First-principles data

orthorhombic ZrB (zirconium monoboride) (No. 63) | r2SCAN | crystal density 6.26 g/cm³ | energy above the convex hull of competing phases 68 meV/atom | cohesive energy per atom 6.67 eV per atom | density of states at the Fermi energy 0.57 per eV per atom [expt.: ZrB (NaCl type, Fm-3m): density = 6.5 g/cm³]
cubic Al3 Np1 (No. 221) | r2SCAN | crystal density 6.80 g/cm³ | energy above the convex hull of competing phases 31 meV/atom | cohesive energy per atom 4.13 eV per atom | density of states at the Fermi energy 0.48 per eV per atom [expt.: density = 6.817 g/cm³ (X-ray density)]
alpha-lithium oxide | r2SCAN | crystal density 2.06 g/cm³ | energy above the convex hull of competing phases -734 meV/atom | cohesive energy per atom 3.97 eV per atom [expt.: density = 2.01 g/cm³ (fluorite, X-ray), cohesive energy = 279.7 kcal/mol (experimental atomization energy per formula unit)]
Fe2Co3Ge (P-3m1) | r2SCAN | crystal density 8.61 g/cm³ | energy above the convex hull of competing phases 5 meV/atom | cohesive energy per atom 4.77 eV per atom | density of states at the Fermi energy 0.17 per eV per atom
rhombohedral C1 Hf5 N3 O1 (No. 160), treated as non-magnetic | r2SCAN | crystal density 13.54 g/cm³ | cohesive energy per atom 7.48 eV per atom | density of states at the Fermi energy 0.321 per eV per atom
holmium gallium garnet (Ho3Ga5O12) | r2SCAN | crystal density 7.51 g/cm³ | energy above the convex hull of competing phases -45 meV/atom
orthorhombic Ag1 Bi3 (No. 44) | rev-vdW-DF2 | crystal density 10.53 g/cm³ | energy above the convex hull of competing phases 122 meV/atom | density of states at the Fermi energy 0.49 per eV per atom
orthorhombic B4 Ti1 W3 (No. 25) | r2SCAN | crystal density 12.97 g/cm³ | energy above the convex hull of competing phases 11 meV/atom | cohesive energy per atom 7.26 eV per atom | density of states at the Fermi energy 0.34 per eV per atom